Within PET-OMAD-S (machine-learned potential), InAl7N5AsP2 (Pm) (under uniaxial strain of +2% in the [010] direction, other dimensions fixed) (remark: without LO-TO splitting) is found to have a highest-frequency Γ mode without LO–TO splitting of 706 cm-1.

Sr4Zn (I4/mmm) was studied in DFT-PBEsol (remark: without LO-TO splitting), where its highest-frequency Γ mode without LO–TO splitting equals 113 cm-1.

Within PET-MAD-S 1.6+D3(BJ) (machine-learned potential), Ba4Ge3O10 (I4/mmm) (+1.5% axial strain in the [110] direction) (remark: without LO-TO splitting) is found to have a highest-frequency Γ mode without LO–TO splitting of 625 cm-1.

Within SevenNet-0 (machine-learned potential), Ti4RhCu3 (P4mm) (remark: without LO-TO splitting) is found to have a highest-frequency Γ mode without LO–TO splitting of 239 cm-1.

Ba2ZnH6 (P-3m1) ((0001) in-plane biaxial strain of +1.2%) was studied in r2SCAN+D4 (remark: without LO-TO splitting), where its highest-frequency Γ mode without LO–TO splitting equals 1226 cm-1.

Within PET-OMAD-S (machine-learned potential), AgAu (Pmma) (remark: without LO-TO splitting) is found to have a highest-frequency Γ mode without LO–TO splitting of 160 cm-1.

Sr2MnSnO6 (I4/m) was studied in PET-OMat-S (machine-learned potential) (remark: without LO-TO splitting), where its highest-frequency Γ mode without LO–TO splitting equals 700 cm-1.

VW2 (I4/mmm) was studied in DFT-r2SCAN (remark: without LO-TO splitting), where its highest-frequency Γ mode without LO–TO splitting equals 312 cm-1.

HfOTe (P4/nmm) was studied in DFT-r2SCAN (remark: without LO-TO splitting), where its highest-frequency Γ mode without LO–TO splitting equals 572 cm-1.

Within DFT-HSE06, Pd3Ge2 (P-3m1) (remark: without LO-TO splitting) is found to have a highest-frequency Γ mode without LO–TO splitting of 198 cm-1.

Within DFT-r2SCAN, Ca2Co3Cu (R-3m) (on the lattice of Ca2Co3Au) (remark: without LO-TO splitting) is found to have a highest-frequency Γ mode without LO–TO splitting of 223 cm-1.

Ba2VO4 (I4/mmm) ((100) in-plane biaxial strain of +2%) was studied in DFT-r2SCAN (remark: without LO-TO splitting), where its highest-frequency Γ mode without LO–TO splitting equals 547 cm-1.